compound, symmetry, system, theory, remark, result
ordered PdSe0.5S1.5, Pc, "two-dimensional (2D) nanosheet, number of layers: 1", DFT (LDA), doubtful: it includes the strain energy of another functional's geometry, formation energy -0.3 eV per atom
V3Mn2Al2, R-3m, -, DFT (r2SCAN), doubtful, formation energy -0.3 eV per atom
2H delafossite CuAlO2, -, -, DFT (r2SCAN), -, calculated widest gap near the Fermi level 2.264 eV; calculated gap between filled and empty levels 2.264 eV
pyrite-type PdSe2, -, "niobium atom occupying a palladium lattice site, 1 out of 8", DFT (r2SCAN), -, lattice constant a 6.237 Å; mean distance from the doped site to its 6 nearest neighbours 2.577 Å; change in volume per atom 0.038 %
Pb5SnSSe5, P1, "antimony atom occupying a lead lattice site (site 4 of 5), 1 out of 15", hybrid DFT (HSE06), -, calculated widest gap near the Fermi level 0.518 eV; calculated gap between filled and empty levels 0.000 eV
Ba3SrSn2Te6, P1, -, DFT-PBEsol, doubtful, mean electron effective mass 0.29 electron masses
BaN6, P21/m, "(010) surface, 10.8 Å film", rev-vdW-DF2, -, electron affinity 1.7 eV
TaRh2, Cmmm, -, hybrid DFT (HSE06), doubtful: it includes the strain energy of another functional's geometry, formation energy -0.8 eV per atom
Ti2Cr2C3N, R-3m, "(11-20)-oriented surface, thickness t = 5.9 Å", DFT-PBEsol, -, density of states within about 0.2 eV of the Fermi level 0.596 states/eV per atom
Sc2Ag2SnS6, C2/m, "neutral silver-on-scandium antisite defect, 33-atom supercell, elemental reference states", DFT-PBEsol, -, formation energy 5.3 eV
VW2CN2, P-6m2, "(11-20)-oriented surface, thickness t = 5.7 Å", optB88-vdW, -, density of states within about 0.2 eV of the Fermi level 0.549 states/eV per atom
CsZnI3, C2/m, "(001)-oriented surface, thickness t = 12.3 Å", HSEsol, -, calculated band gap 4.4 eV
CrIr5, Cmmm, "(010)-oriented surface, thickness t = 11.4 Å", hybrid DFT (HSE06), -, density of states within about 0.2 eV of the Fermi level 0.636 states/eV per atom; spin polarisation near the Fermi level 22.20 %; largest spin moment on one atom 2.755 μB
Sn2Si4GeC, Pm, -, PET-OMat-S (machine-learned potential), -, volume 21 Å³ per atom
NbRu2Al, Fm-3m, "Fe substituting for Al, 1 in 8", DFT (r2SCAN), -, substitution energy 2.3 eV
YSeF, P-6m2, -, SevenNet-0 (machine-learned potential), -, formation energy -2.8 eV per atom